At the DFT (r2SCAN) level, a substitutional C impurity at the O site paired with a vacancy on the O sublattice in β-Ga₂O₃ (first O site 4-coordinate by Ga, mean 2.01 Å, second O site 3-coordinate by Ga, mean 1.87 Å, spin-only moments 1 μB (charge -1) and 0 μB (charge -2), charge -1 in a higher-lying local minimum) (remark: one charge is never the lowest (negative U); the host also self-traps holes; such energies were too low in their lab check) shows a vertical emission energy if radiative (hole capture at charge -2) of 1.37 eV.